| Formula | Space group | System | Functional | Remark | Result |
|---|---|---|---|---|---|
| α-PbO2-type GeO$_2$ | Pbcn | B-for-Ge substitution, 1 out of 8 | r2SCAN | - | substitution energy E$_{sub}$ 2.3 eV |
| La$_2$BiO$_2$ | I4/mmm | Nb-for-La substitution, 1 out of 10 | PBEsol | - | substitution energy E$_{sub}$ 3.8 eV |
| RuRh$_3$ | I4/mmm | - | PBEsol | - | V/N 13 Å³/atom |
| Rb$_2$Mo$_3$As$_3$ | P-6m2 | K-for-Rb substitution (site 1 of 2), 1 out of 8 | BEEF-vdW | - | electronic DOS in a window of about ±0.4 eV centered on the Fermi energy 0.565 states/eV per atom |
| Ni$_4$Cu$_3$ | I4/mmm | - | MACE-MPA-0 (machine-learned potential) | - | shear modulus (VRH average) 71.12 GPa; Young's modulus (Voigt–Reuss–Hill average) 186.7 GPa; c$_{11}$ 293.9 GPa; c$_{12}$ 60.41 GPa; c$_{13}$ 136.4 GPa; c$_{33}$ 240.1 GPa |
| ZrNiBi | Cmcm | - | BEEF-vdW | doubtful: it includes the strain energy of another functional's geometry | formation energy -0.4 eV atom⁻¹ |
| tetragonal GeP | - | - | r2SCAN+SOC | - | electronic DOS in a window of about ±0.4 eV centered on the Fermi energy 0.235 states/eV per atom |
| CsRbMgMnF6 | Pmmm | - | r2SCAN | - | density ρ 4.623 g cm⁻³; average nearest-neighbour interatomic distance 2.231 Å; cell length a 4.197 Å; unit-cell edge length b 5.914 Å; unit-cell parameter c 5.956 Å; mean interatomic distance between rubidium and its 12 nearest neighbouring atoms 2.944 Å |
| SrCaSn$_2$O$_6$ | Pmn2$_1$ | vanadium-for-Sn substitution, 1 out of 8 | DD-r2SCANH | - | computed width of the largest electronic gap close to E$_F$ 4.299 eV; computed gap between the highest occupied and lowest unoccupied levels 4.299 eV; total magnetization of the cell 1 μB; largest local spin magnetic moment μ$_{spin}$ 0.872 μB |
| Hf4SSeTe6 | Pm | - | B1WC | - | computed width of the largest electronic gap close to E$_F$ 0.510 eV; computed gap between the highest occupied and lowest unoccupied levels 0.510 eV |
| IrNi$_4$ | I4/m | - | PET-OMat-S (machine-learned potential) | - | formation energy 0.0 eV atom⁻¹ |
| Hf$_2$Ti$_3$C$_4$ | C2/m | Si-for-C substitution (next to 1 Hf and 5 Ti), 1 out of 12 | r2SCAN | - | substitution energy E$_{sub}$ 3.1 eV |
| Zr2AuAl2 | P4/mbm | Ag substituting for Au, 1 in 8 | r2SCAN | - | substitution energy E$_{sub}$ 1.2 eV |
| KTmS$_2$ | R-3m | - | SCAN+rVV10 | - | net magnetization 0.5 μB per atom |
| YHfPt$_6$ | P4/mmm | neutral Pt vacancy (next to 8 Pt and 4 Y), supercell size: 32 atoms, reference: pure elements | PBEsol | - | defect formation enthalpy ΔH$_f$ 2.0 eV |
| Ag$_2$HgGeSOTe$_2$ | P1 | - | PBEsol | - | Debye temperature from elastic wave velocities 141.6 K |
| TiV2WN2 | Imm2 | (010) surface, 8.4 Å film | HSE06 | - | electronic DOS in a window of about ±0.2 eV centered on the Fermi energy 0.460 states/eV per atom |
| GaB$_2$P$_3$ | Imm2 | (100) surface, 5.1 Å slab | SevenNet-l3i5 (machine-learned potential) | - | surface energy γ 0.9 J/m^2 |
| LiInSi$_2$O$_6$ clinopyroxene | - | (001) surface, 10.1 Å slab | mBEEF | - | IP 6.4 eV |
| Li$_4$BaSb$_2$ | C2/m | - | PBEsol | - | V/N 24 Å³/atom |
| CsCl-type CaPd | - | neutral interstitial H atom, cell size N$_{atoms}$ = 32 | r2SCAN+SOC | - | electronic DOS in a window of about ±0.4 eV centered on the Fermi energy 0.336 states/eV per atom |
| VNiGa | P-6m2 | (11-20) surface, 6.1 Å slab | HSE06 | - | electronic DOS in a window of about ±0.2 eV centered on the Fermi energy 0.682 states/eV per atom |
| Ca$_2$RhAl | R3m | (11-20) surface, 4.2 Å slab | MVS | - | WF 2.7 eV |
| Y4Co4Ga | C2/m | (010) surface, 4.0 Å film | HSE06 | doubtful: it includes the strain energy of another functional's geometry | surface energy γ 1.2 J/m^2 |
| Ta$_5$W$_2$ | R-3m | neutral antisite W on the Ta sublattice (next to 7 Ta and 1 W), cell size N$_{atoms}$ = 28 | r2SCAN | - | average outward displacement of the defect's nearest neighbors -0.033 Å; largest host-atom relaxation distance 0.051 Å |
| SnGe$_3$S$_2$Se$_2$ | R3m | (11-20) surface, 9.8 Å slab | HSEsol | - | E$_{vac}$ − E$_{CBM}$ 4.0 eV |
| Mg$_2$Al$_2$S$_2$Se$_3$ | - | neutral Se vacancy (3-fold site) in a sheet, cell size N$_{atoms}$ = 36 | PBEsol | - | IP 4.8 eV |
| MnCr$_3$Ga$_2$ | Amm2 | - | MACE-MPA-0 (machine-learned potential) | - | formation energy -0.1 eV atom⁻¹ |
| ZrPS | P4/nmm | (100) surface, 7.1 Å slab | PBEsol | - | electronic DOS in a window of about ±0.2 eV centered on the Fermi energy 0.339 states/eV per atom |
| HfZr2TaSe8 | C2/m | neutral Se vacancy (site 2 of 4), 24-atom cell | r2SCAN+D3(BJ) | - | electronic DOS in a window of about ±0.4 eV centered on the Fermi energy 0.466 states/eV per atom |
| PbB$_2$Se$_4$ | I422 | (100) surface, 14.8 Å slab | HSE06 | - | surface energy γ 0.2 J/m^2 |
| Ba$_2$SrInO | P4/mmm | neutral Ba vacancy, supercell size: 40 atoms, reference: pure elements | PBEsol | - | defect formation enthalpy ΔH$_f$ 1.4 eV |